Calculated properties

formula & system & method & remark & Gibbs energy of the second transition state relative to the separated reactants (Si-Si breaks, 25 °C) [kJ/mol] \\
\hline
the aqueous cleavage of the Si-Si bond of Si(OH)3-Si(SiH3)2GeH3 (a cluster model of SiGe) by OH⁻ & 3 further explicit waters, etchant at 1 mol/L, associative path & r2SCAN-D4/SMD//B3LYP-D4 & this method missed its lab check; in ωB97M-V/SMD it lies below a neighboring minimum, so is no barrier from that side & 5.8 \\